{"formula": "Ca3Al2Sb4", "sg": "C2/c", "xc": "DFT-HSE06", "theoretical bandgap [eV]": 0.9}
{"formula": "AcCuIO6", "sg": "C2", "xc": "DFT-HSE06", "theoretical bandgap [eV]": 3.5}
{"formula": "ordered TiI1.5Br1.5", "sg": "P-62m", "xc": "r²SCAN+U+rVV10", "theoretical bandgap [eV]": 1.5}
{"formula": "Sc4PdAl", "sg": "F-43m", "xc": "DFT-r2SCAN", "theoretical bandgap [eV]": 0.0}
{"formula": "Tl3WBr2Cl6", "sg": "P-1", "xc": "DFT-HSE06", "theoretical bandgap [eV]": 0.9}
{"formula": "Zr4Ti2In3N3", "sg": "C2/c", "xc": "DFT-r2SCAN", "theoretical bandgap [eV]": 0.0}
{"formula": "Ag5SbTe4", "sg": "C2/m", "xc": "DFT-HSE06", "theoretical bandgap [eV]": 0.0}
{"formula": "RbMnRu2O8", "sg": "P-1", "xc": "DFT-HSE06", "theoretical bandgap [eV]": 1.8}
{"formula": "PtSe", "sg": "R-3m", "xc": "DFT-HSE06", "theoretical bandgap [eV]": 0.0}
{"formula": "C13H21Cl2Ir", "sg": "P-1", "xc": "DFT-HSE06", "theoretical bandgap [eV]": 3.8}
{"formula": "IrPd3Al4", "sg": "R3", "xc": "DFT-r2SCAN", "theoretical bandgap [eV]": 0.0}
{"formula": "SrV2O5", "sg": "Pmmn", "xc": "DFT-HSE06", "theoretical bandgap [eV]": 3.3}
{"formula": "TiMnIrSi", "sg": "F-43m", "xc": "DFT-HSE06", "theoretical bandgap [eV]": 1.3}
{"formula": "CaLaSbTe", "sg": "R3m", "xc": "DFT-HSE06", "theoretical bandgap [eV]": 0.8}
{"formula": "Ba11GaSb9", "sg": "Iba2", "xc": "r²SCAN+rVV10", "theoretical bandgap [eV]": 0.9}
{"formula": "Pb2TmSbO6", "sg": "R-3", "xc": "DFT-HSE06", "remark": "4f levels left out", "theoretical bandgap [eV]": 4.0}
{"formula": "Ga4TiO8", "sg": "C2/m", "xc": "GW (G0W0@r²SCAN)", "theoretical bandgap [eV]": 4.8}
{"formula": "LaRhBi3", "sg": "Pbcm", "xc": "r²SCAN+rVV10", "theoretical bandgap [eV]": 0.0}
{"formula": "Ru2CrSb", "sg": "Fm-3m", "xc": "DFT-r2SCAN", "theoretical bandgap [eV]": 0.0}
{"formula": "YNbPt2Sn2", "sg": "Pmn21", "xc": "DFT-HSE06", "theoretical bandgap [eV]": 1.0}
{"formula": "CuAuS", "sg": "Cmcm", "xc": "DFT-HSE06", "theoretical bandgap [eV]": 1.6}
{"formula": "Cu3Mo2O10", "sg": "P21/c", "xc": "DFT-HSE06", "theoretical bandgap [eV]": 0.9}
{"formula": "C5H9N2O8Y", "sg": "C2221", "xc": "DFT-HSE06", "theoretical bandgap [eV]": 6.4}
{"formula": "La2PdAs2", "sg": "P63/mmc", "xc": "DFT-HSE06", "theoretical bandgap [eV]": 0.0}
{"formula": "Bi2PoO4Se", "sg": "P4/mmm", "xc": "DFT-r2SCAN", "theoretical bandgap [eV]": 0.9}
{"formula": "SrGd2F8", "sg": "C2/m", "xc": "DFT-HSE06", "theoretical bandgap [eV]": 9.2}
{"formula": "dufrenoysite Pb2As2S5", "expt.": "band gap 1.64 eV (polycrystal)", "xc": "DFT-r2SCAN", "theoretical bandgap [eV]": 1.9}
{"formula": "CdCr2SeS3", "sg": "Imm2", "xc": "DFT-HSE06", "theoretical bandgap [eV]": 1.7}
{"formula": "K3Ni2AsO6", "sg": "C2/m", "xc": "DFT-HSE06", "theoretical bandgap [eV]": 4.3}
{"formula": "SrScBS4", "sg": "P21/m", "xc": "DFT-HSE06", "theoretical bandgap [eV]": 2.2}
{"formula": "NiGa2SnO6", "sg": "R3", "xc": "DFT-HSE06", "theoretical bandgap [eV]": 3.5}
{"formula": "Na3SrB5O10", "sg": "P-1", "xc": "DFT-r2SCAN", "theoretical bandgap [eV]": 5.2}